Computed values

compound & symmetry & functional & energy relative to the P21 structure [meV/atom] \\
\hline
ordered Hf₀.₅Zr₀.₅O₂ & P2₁/c & MACE-MPA-0 (machine-learned potential) & 32.13 \\